Computed values

reaction Ni(CH2CHCH2)Cp(g) + 44/5 O2(g) → Ni(s) + 8 CO2(g) + 17/5 H2(g) + 8/5 H2O(g); RPBE//rev-vdW-DF2 (remark: this method missed its lab check, putting depositions too far uphill); electronic energy of reaction -36.03 eV; thermodynamic driving force as ΔG of reaction at 200 °C, each gas at 1 bar -37.87 eV; thermodynamic driving force as ΔG of reaction at 300 °C, each gas at 1 bar -38.19 eV; thermodynamic driving force as ΔG of reaction at 400 °C, each gas at 1 bar -38.53 eV